{"formula": "tetragonal sodium bromide Na₃Br", "sg": "P4/nmm", "xc": "r2SCAN+rVV10", "net moment [μB/atom]": 0.00}
{"formula": "LiPt2Bi3", "sg": "R3m", "xc": "r²SCAN", "density [g/cm³]": 11.85, "energy above competing phases [meV/atom]": 29, "cohesive energy [eV/atom]": 3.65, "states at Fermi level [per eV per atom]": 0.46}
{"formula": "rhombohedral GaSi₂As", "sg": "R3m", "xc": "r²SCAN", "electronic permittivity": 11.75, "lowest optical vibration at Γ [cm⁻¹]": 89, "highest vibration at Γ, with the longitudinal shift [cm⁻¹]": 492, "polar coupling factor 1/ε∞ − 1/ε0": 0.0053}
{"formula": "tetragonal Ti₂W₃Tc intermetallic", "sg": "P4/mmm", "xc": "PBEsol", "phonon-limited resistivity at 300 K along the best direction [μΩ cm]": 6.89, "ratio of the highest to the lowest resistivity by direction": 1.80, "phonon-limited resistivity at 77 K by Ziman's formula [μΩ cm]": 1.00, "rise of the phonon-limited resistivity with temperature at 300 K [% per K]": 0.38, "Drude lifetime of the electrons at 300 K [fs]": 15.3, "plasma energy in PBEsol [eV]": 6.28}